- AlIn₆P₅Sb₂ (R3m, #160), S at the P position (site 2 of 5), with 5% sulfur: DFT-PBEsol (remark: doubtful) net μ_spin per cell 0.110 μ_B, highest spin magnetic moment among all atomic sites 0.010 μ_B
- Ag₂Al₁₅Co₃Ni (Cm, #8): SOGGA11 DOS within ~0.4 eV of E_F 0.465 states/eV per atom, spin polarization around the Fermi energy -8.79 %, highest spin magnetic moment among all atomic sites 0.457 μ_B